Computed values

We ran DFT-r2SCAN on trigonal TiBe<sub>2</sub>Si<sub>2</sub> (#164) and found that its formation energy is -0.1 eV/atom.

We ran vdW-DF-cx on rhombohedral ZnPtO<sub>3</sub> (#161) and found that its formation energy is -0.9 eV/atom.

When SrLaNi₂As₂ (P6₃/mmc) is calculated with DFT-r2SCAN, the formation energy is -1.0 eV/atom.

We ran r2SCAN+U on Cs2Fe2O(AsO4)2 (P-3m1) and found that its formation energy is -1.6 eV/atom.

When Ba3NbN3 (P63/m) is calculated with DFT-r2SCAN, the formation energy is -0.9 eV/atom.

When monoclinic ScRu<sub>5</sub>Si<sub>4</sub> (#12) is calculated with DFT-r2SCAN, the formation energy is -0.8 eV/atom.

We ran DFT-r2SCAN on Ca9Ge (I4/mmm) and found that its formation energy is -0.1 eV/atom.

We ran DFT-r2SCAN on Pa4U (C2/m) and found that its formation energy is 0.1 eV/atom.

We ran DFT-r2SCAN on cubic LiMgAuSn (#216) and found that its formation energy is -0.4 eV/atom.

We ran DFT-r2SCAN on orthorhombic KCo<sub>2</sub>Te<sub>2</sub> (#65) and found that its formation energy is -0.4 eV/atom.

We ran r2SCAN+D4 on orthorhombic YTeBr (#59) and found that its formation energy is -1.9 eV/atom.

We ran DFT-r2SCAN on ScVAl4 (F-43m) (no spin) and found that its formation energy is -0.3 eV/atom.

When monoclinic YHfO<sub>2</sub>N (#8) is calculated with DFT-r2SCAN, the formation energy is -3.1 eV/atom.

We ran r2SCAN+rVV10 on CsNa2Sb (P-3m1) and found that its formation energy is -0.6 eV/atom.

We ran DFT-PBEsol on HgCdO2 (R-3m) and found that its formation energy is -0.7 eV/atom.

We ran r2SCAN+rVV10 on trigonal Li<sub>6</sub>LaGe<sub>2</sub> (#164) and found that its formation energy is -0.4 eV/atom.

When BaGdFe2O5 (Pmma) is calculated with r2SCAN+U, the formation energy is -2.6 eV/atom.

When Cs2CuF6 (I4/mmm) is calculated with DFT-r2SCAN, the formation energy is -2.2 eV/atom.

When orthorhombic BiSbS<sub>2</sub>Cl<sub>2</sub> (#26) is calculated with r2SCAN+D4, the formation energy is -0.7 eV/atom.

When beta-beryllium oxide is calculated with r2SCAN0, the formation energy is -3.0 eV/atom. Measurements on BeO (α, P63mc) find a formation enthalpy of -145.4 kcal/mol, or -3.153 eV/atom (298 K).

We ran DFT-PBE on triclinic Ca<sub>2</sub>Hf<sub>5</sub>O<sub>12</sub> (#1) (spin polarization neglected) and found that its formation energy is -3.4 eV/atom.

We ran DFT-PBE on K3Ta3O6(BO3)2 (P-62m) and found that its formation energy is -2.6 eV/atom.

We ran DFT-r2SCAN on KB2PO6 (P21) and found that its formation energy is -2.5 eV/atom.

We ran DFT-r2SCAN on trigonal CaGa<sub>3</sub>N<sub>3</sub> (#156) and found that its formation energy is -0.7 eV/atom.